Calculated properties

Formula  Symmetry  System  Functional  Remark  Result
Ni6CuAgGa4  I4/mmm  +2% biaxial strain in the (100) plane  r²SCAN  -  cell volume per atom 12.3 A^3/atom
NbIr2  Cmcm  -  SevenNet-0 (machine-learned potential)  doubtful: it relaxed to a cell whose proportions differ from the given one's by over 8%  cell volume per atom 15.7 A^3/atom
Ru7Al  Fm-3m  -  GGA-PBEsol  -  electronic density of states near the Fermi level (within about 0.2 eV) 1.145 states/eV per atom
LiTiPb2O6  R3  +3% axial strain in the [1-100] direction  SevenNet-0 (machine-learned potential)  -  ΔE vs. the undeformed cell 4.293 meV atom⁻¹; axial stress under uniaxial loading (tensile positive) 3.500 GPa
ordered MoZrS2.5Te1.5  P3m1  -  r2SCAN+rVV10  -  ρ_calc 5.558 g/cm^3; mean NN distance 2.577 Å; a-axis lattice constant 3.491 Å; cell parameter along the c axis 25.98 Å; mean distance d_avg of the 6 nearest atoms from the Zr site 2.637 Å
MgPbSSe  P-6m2  +1.6% isotropic strain within the (0001) plane  GGA-PBEsol  without LO-TO splitting  ω_max(Γ) 341 cm^-1
Pt5Ag3  R-3m  -  GGA-PBEsol  -  formation energy from the elements -0.02 eV/atom
TiPdAu6  C2/m  +2% strain along the [100] axis, no transverse cell relaxation  r²SCAN  doubtful  ΔE vs. the undeformed cell 4.141 meV atom⁻¹